At the transition-state theory on rev-vdW-DF2//r2SCAN+rVV10 level, the reaction [C4H9S]* + Mo(PhEt)2 → [C4H9S]Mo(PhEt)* + PhEt (Mo(PhEt)2 = bis(ethylbenzene)molybdenum) at a full inhibitor layer of butanethiol (bound by BuSH → C4H9S* + ½ H2; 6.1 per nm²), less one molecule per cell, on clean (110) surface of tungsten (1.48 nm² periodic slab, gas held at 10 Pa) (remark: not checked against measurements; from a constrained structure, not a true saddle; the reference layer relaxed to a lower form; with estimated vibrations) shows a log10 of the first-order rate constant for reaction of the adsorbed species, in s⁻¹, at 250 °C of -39.5.

At the transition-state theory on optB88-vdW//r2SCAN+rVV10 level, the reaction MoO2Cl2 → MoO2Cl* + Cl* on amorphous HfO2 bearing 6.7 fluorine atoms per square nanometer (1.19 nm² periodic slab, gas held at 10 Pa) (remark: r2SCAN+rVV10 missed its lab check on sticking probabilities; includes a rearrangement of the surface; one patch of a glass that a learned potential made; the slab has a lower form; with estimated vibrations) shows a log10 of the first-order rate constant for reaction of the adsorbed species, in s⁻¹, at 250 °C of 0.7.

At the transition-state theory on HSE06-D3(BJ)//r2SCAN+rVV10 level, the reaction Mo(CO)6 → MoC6O6(NH2)* (in which the surface's Si-N bond parts, with what it took from the surface in brackets) on (101) surface of α-cristobalite SiO2 at a coverage of 4.9 NH2 nm⁻² (1.63 nm² periodic slab, gas held at 10 Pa) (remark: r2SCAN+rVV10 missed its lab check on sticking probabilities; the slab has a lower form; the surface is metastable, as it has a lower form; with estimated vibrations) shows a log10 of the first-order rate constant for reaction of the adsorbed species, in s⁻¹, at 250 °C of -1.6.

At the transition-state theory on rev-vdW-DF2//r2SCAN+rVV10 level, the reaction Ru(EtCp)2 → Ru(EtCp)* + EtCp* (Ru(EtCp)2 = bis(ethylcyclopentadienyl)ruthenium) at a full inhibitor layer of imidazole (bound by imidazole → C3H3N2* + ½ H2; 6.1 per nm²), less one molecule per cell, on bare Cu(111) (1.48 nm² cell, gas at 10 Pa) (remark: not checked against measurements; a surface atom is drawn up, over an unknown barrier; from a constrained structure, not a true saddle; its electronic state is in doubt; with estimated vibrations) shows a log10 of the first-order rate constant for reaction of the adsorbed species, in s⁻¹, at 250 °C of -27.6.

At the transition-state theory on rev-vdW-DF2//r2SCAN+rVV10 level, the reaction O-H* + HfCl4 → O-HfCl3* + HCl at a full inhibitor layer of ethanol (bound by EtOH + OH* → C2H5O* + H2O; 3.4 per nm²), less one molecule per cell, on Mo native oxide, modeled as a-MoO3 with 4.1 OH/nm² (1.46 nm² periodic slab, gas held at 10 Pa) (remark: not checked against measurements; from a constrained structure, not a true saddle; one patch of a glass that a learned potential made; the products lie above the transition state; with estimated vibrations) shows a log10 of the first-order rate constant for reaction of the adsorbed species, in s⁻¹, at 250 °C of 4.6.

According to transition-state theory on optB88-vdW//r2SCAN+rVV10, the reaction [C5H4N]* + Mo(CO)6 → [C5H4N]Mo(CO)5* + CO at a full inhibitor layer of pyridine (bound by pyridine → C5H4N* + ½ H2; 4.5 per nm²) on clean (100) surface of TiN (1.78 nm² periodic slab, gas held at 10 Pa) (remark: not checked against measurements; from a constrained structure, not a true saddle; its electronic state is in doubt; with estimated vibrations) has a log10 of the first-order rate constant for reaction of the adsorbed species, in s⁻¹, at 250 °C of -42.6.

At the transition-state theory on rev-vdW-DF2//r2SCAN+rVV10 level, the reaction Ru(EtCp)2 → Ru(EtCp)* + EtCp* (Ru(EtCp)2 = bis(ethylcyclopentadienyl)ruthenium) at a full inhibitor layer of acetic acid (bound by AcOH → C2H3O2* + ½ H2; 6.8 per nm²), less one molecule per cell, on clean (0001) surface of cobalt (1.47 nm² periodic slab, gas held at 10 Pa) (remark: not checked against measurements; from a constrained structure, not a true saddle; the inhibitors move aside, over an unknown barrier; with estimated vibrations) shows a log10 of the first-order rate constant for reaction of the adsorbed species, in s⁻¹, at 250 °C of -30.5.

At the transition-state theory on HSE06-D3(BJ)//r2SCAN+rVV10 level, the reaction Si-H* + Hf(NEtMe)4 → Si-Hf(NEtMe)3* + HNEtMe (Hf(NEtMe)4 = tetrakis(ethylmethylamido)hafnium) on Si(100)-2×1 fully covered by H–Si–Si–NH2 dimers with the same orientation along the row (1.18 nm² periodic slab, gas held at 10 Pa) (remark: r2SCAN+rVV10 missed its lab check on sticking probabilities; a lower path may exist; crowded by its periodic images; with estimated vibrations) shows a log10 of the first-order rate constant for reaction of the adsorbed species, in s⁻¹, at 250 °C of 3.3.

According to transition-state theory on HSE06-D3(BJ)//r2SCAN+rVV10, the reaction [C5H7O2]* + Zr(NMe2)4 → NMe2* + [C5H7O2]Zr(NMe2)3* (Zr(NMe2)4 = tetrakis(dimethylamido)zirconium) at a full inhibitor layer of acetylacetone (enol) (bound by Hacac + OH* → C5H7O2* + H2O; 3.0 per nm²) on hydroxylated (-111) surface of monoclinic ZrO2, with 4.5 bridging OH groups per nm² (1.33 nm² periodic slab, gas held at 10 Pa) (remark: not checked against measurements; a higher saddle may lie on the way; an unconfirmed saddle; with estimated vibrations) has a log10 of the first-order rate constant for reaction of the adsorbed species, in s⁻¹, at 250 °C of -18.6.

At the transition-state theory on optB88-vdW//r2SCAN+rVV10 level, the reaction [C4H9S]* + Ru(tmm)(CO)3 → [C4H9S]Ru(tmm)(CO)2* + CO (Ru(tmm)(CO)3 = tricarbonyl(trimethylenemethane)ruthenium) at a full inhibitor layer of butanethiol (bound by BuSH → C4H9S* + ½ H2; 5.0 per nm²) on 0.50 ML O/Mo(110) in the (2×1) phase (3-fold hollow sites) (1.82 nm² periodic slab, gas held at 10 Pa) (remark: not checked against measurements; from a constrained structure, not a true saddle; with estimated vibrations) shows a log10 of the first-order rate constant for reaction of the adsorbed species, in s⁻¹, at 250 °C of -17.9.

At the transition-state theory on HSE06-D3(BJ)//r2SCAN+rVV10 level, the reaction O-[C3H9Si]* + MoCl5 → O-MoCl4* + [C3H9Si]Cl at a full inhibitor layer of (dimethylamino)trimethylsilane (bound by SiMe3(NMe2) + H* → SiC3H9* + C2H7N; 2.3 per nm²), less one molecule per cell, on hydroxylated rutile SnO2(110), with 4.7 terminal OH and 4.7 bridging OH per nm² (1.29 nm² cell, gas at 10 Pa) (remark: not checked against measurements; a higher saddle may lie on the way; an unconfirmed saddle; sensitive to the slab's thickness; with estimated vibrations) shows a log10 of the first-order rate constant for reaction of the adsorbed species, in s⁻¹, at 400 °C of -16.3.

According to transition-state theory on HSE06-D3(BJ)//r2SCAN+rVV10, the reaction Si-H* + Ru(tmm)(CO)3 → Si-Ru(CO)3(tmm·H)* (Ru(tmm)(CO)3 = tricarbonyl(trimethylenemethane)ruthenium) on β-Si3N4(0001) with 6.0 Si-H and 6.0 NH per nm² (1.50 nm² cell, gas at 10 Pa) (remark: r2SCAN+rVV10 missed its lab check on sticking probabilities; from a constrained structure, not a true saddle; with estimated vibrations) has a log10 of the first-order rate constant for reaction of the adsorbed species, in s⁻¹, at 250 °C of -9.4.

According to transition-state theory on r2SCAN+rVV10, the reaction HfCl4 → HfCl3* + Cl* at a full inhibitor layer of ethanol (bound by EtOH → C2H5O* + ½ H2; 5.7 per nm²) on bare Ru(0001) (1.57 nm² cell, gas at 10 Pa) (remark: not checked against measurements; a higher saddle may lie on the way; from a constrained structure, not a true saddle; the inhibitors move aside, over an unknown barrier; the top may be a constrained point on the way into the layer; with estimated vibrations) has a log10 of the first-order rate constant for reaction of the adsorbed species, in s⁻¹, at 250 °C of 6.7.